Simulation summary

crystal, space group, case, functional, result
Ca3Au4Zn2In2, P-3m1, "neutral In-on-Au antisite (3-fold site), 33-atom cell", DFT-r2SCAN, density of states within about 0.4 eV of the Fermi energy 0.466 states/eV per atom
Ti3Mo2Si3C8, P3m1, "Al substituting for Si (site 1 of 3), 8.33% Al", DFT-HSE06, density of states within about 0.4 eV of the Fermi energy 0.237 states/eV per atom
Fe3Ge, Pm-3m, "Sn substituting for Fe, 8.33% Sn", mBEEF, density of states within about 0.4 eV of the Fermi energy 0.611 states/eV per atom; spin polarization near E_F -30.78 %; net magnetic moment of the simulation cell (spin only) 24.71 Bohr magnetons; max. atomic spin moment m_s 2.677 Bohr magnetons
Hf₂Mo₃Cr, R3̄m, "Cr_Mo⁰, 24-atom simulation cell", DFT-r2SCAN, density of states within about 0.4 eV of the Fermi energy 0.600 states/eV per atom